Simulation summary

| Crystal | Space group | Functional | Remark | Formation energy [eV atom⁻¹] | lab value |
|---|---|---|---|---|---|
| Y$_4$Ir$_3$Pd | P4/mmm | PET-OMat-S (machine-learned potential) | - | -0.85 | - |
| Ca4Pd4ZnAg | C2/m | r2SCAN+D3(BJ) | - | -0.65 | - |
| RhPt$_2$Ga$_2$ | P$\bar{3}$m1 | vdW-DF3-opt1 | - | -0.51 | - |
| LaY$_2$C$_3$O$_9$F$_3$ | Amm2 | DFT-PBEsol | - | -2.74 | - |
| Mg2Hg2Te3Se | Fmm2 | hybrid DFT (HSE06) | - | -0.70 | - |
| WTiS$_2$Se$_2$ | P$\bar{6}$m2 | SCAN | doubtful: it includes the strain energy of another functional's geometry | -0.92 | - |
| CsLiCdS$_2$ | I$\bar{4}$m2 | LAK | - | -1.32 | - |
| InGaSb | P6$_3$/mmc | DFT-PBEsol | - | 0.02 | - |
| A15 Mo3Sn | Pm-3n | hybrid DFT (HSE06) | - | 0.05 | - |
| Ta2Nb2Pt | Cm | DFT-PBEsol | - | -0.23 | - |
| BaCaFe | P2$_1$/m | DFT (r2SCAN) | - | 0.29 | - |
| LaCuGe$_3$ | I4mm | BEEF-vdW | - | -0.40 | - |
| Sc$_3$HfZn$_4$ | P4/mmm | DFT (r2SCAN) | - | -0.37 | - |
| Mg$_3$Zn$_3$GeO$_8$ | C2/m | hybrid DFT (HSE06) | - | -2.09 | - |
| Lu$_2$ScSn$_3$O$_6$ | C2/m | DFT (r2SCAN) | - | -2.62 | - |
| HfZr3V4Ge4 | I4mm | DFT-PBEsol | - | -0.72 | - |
| CsNa2SbS4 | I-42m | DFT-PBEsol | - | -0.85 | - |
| LaIrAsO | P4/nmm | r2SCAN+rVV10 | - | -2.07 | - |
| Cs$_2$SrMg$_2$S$_4$ | C2/m | DFT-PBEsol | - | -1.56 | - |
| ScSb$_3$Se$_6$ | R3m | mBEEF | doubtful: it includes the strain energy of another functional's geometry | -0.58 | - |
| TaW$_5$ | Cmmm | rev-vdW-DF2 | doubtful: it includes the strain energy of another functional's geometry | -0.07 | - |
| Ti$_2$TaNbC$_4$ | Pmm2 | vdW-DF3-opt1 | - | -0.87 | - |
| ScZrLiZn | P4mm | TM | doubtful: it includes the strain energy of another functional's geometry | -0.02 | - |
| Ca$_3$N$_2$ (calcium nitride) | C2/m | PET-MAD-S 1.6 (machine-learned potential) | - | -0.93 | Ca3N2 (Ia-3): formation enthalpy -103.2 kcal/mol |